DFT results

[HSEsol] Fe5Al2 (R-3m): magnetic moment = 1.89 μB/atom
[AM05] YRh₂As₂ (P4/nmm), (100) slab, 6.2-Å-thick slab: work function = 3.92 eV
[DFT (r2SCAN)] FeCo2Pt5Ni2 (P4/mmm), Cu substituting for Co, 10% Cu: lattice constant a = 2.704 Å, lattice constant c = 18.32 Å, mean distance from the doped site to its 12 nearest neighbours = 2.684 Å, change in volume per atom = 0.213 %
[r2SCAN+D3(BJ)] SrTl₂O₂ (R-3m): calculated band gap = 2.00 eV